{"formula": "Mg7Zr", "sg": "I4/mmm", "xc": "r2SCAN meta-GGA", "states at the Fermi level per eV per atom of its element (Zr 4d)": 1.76}
{"formula": "LaGeS3", "sg": "Pna21", "xc": "r2SCAN meta-GGA", "states at the Fermi level per eV per atom of its element (La 5d)": 0.017, "states at the Fermi level per eV per atom of its element (La 4f)": 0.007, "states at the Fermi level per eV per atom of its element (Ge 4s)": 0.065, "states at the Fermi level per eV per atom of its element (Ge 4p)": 0.048, "states at the Fermi level per eV per atom of its element (S 3p)": 0.038}